DFT results

Task: estimate the SevenNet-l3i5 (machine-learned potential) result for B2 HgCa.
Answer: cell volume per atom 27.6 Å3/atom

Task: estimate the MACE-MPA-0 (machine-learned potential) result for YAlSi2O7 [C2].
Answer: frequency of the lowest Γ-point optical mode (negative values denote imaginary frequencies) 110.5 cm-1

Q: What does GGA-PBEsol give for Ti$_2$ZrN$_2$O [#107] ((100)-plane biaxial strain: +1%)?
A: The calculated band-gap energy is 0.00 eV.

Task: estimate the PBEsol+D3(BJ) result for In3GaN4 [Pm] (+2% biaxial strain in the (001) plane).
Answer: E(ε) − E(0) 7.888 meV per atom and average in-plane normal stress (+ tensile, − compressive) 4.322 GPa

Task: estimate the MACE-MPA-0 (machine-learned potential) result for Mn$_2$FeNi$_9$ intermetallic [#65] (remark: without LO-TO splitting).
Answer: top zone-centre optical mode 270 cm-1

Q: What does rVV10 give for FeBr$_3$ (iron bromide) [#148] ((0001)-plane biaxial strain: -2.4%)?
A: The calculated direct band gap is 0.381 eV.

Task: estimate the GGA-PBEsol result for Ni6TaGeSi [P-6] (on the lattice of Pt6TaGeSi).
Answer: mean density of states in a window of roughly ±0.2 eV centred on E$_F$ 0.518 states/eV per atom

Task: estimate the r²SCAN result for MoReS4 [P-6m2].
Answer: mean density of states in a window of roughly ±0.2 eV centred on E$_F$ 0.596 states/eV per atom